optB88-vdW//r²SCAN+rVV10 gives the reaction O-H* + MoO2Cl2 → O-MoO2Cl* + HCl at a full inhibitor layer of hexanethiol (bound by HexSH + OH* → C6H13S* + H2O; 4.5 per nm²), less one molecule per cell, on amorphous Al$_2$O$_3$ with 7.2×10¹⁴ OH/cm² (in-plane cell area 1.11 nm²) (remark: not checked against measurements; from a constrained structure, not a true saddle; one patch of a glass that a learned potential made; the slab has a lower form) an E$_{TS}$ relative to the separated reactants of 0.32 eV and an energy barrier with respect to the adsorbed state of 0.96 eV.
r²SCAN+rVV10 gives ZrO$_2$ in the tetragonal P42/nmc phase with 6.25% germanium substitution on the cation sublattice (polar-phase (001) in-plane lattice, ε$_∥$ = +2%, this phase in its lowest-energy epitaxial orientation, single quasirandom Zr$_{30}$Ge$_2$O$_{64}$ supercell) (remark: the tetragonal cell is distorted, and is tetragonal only on average) a volume per cation site of 34.86 Å^3 and an average in-plane stress (positive = tensile, negative = compressive) of 5.0 GPa.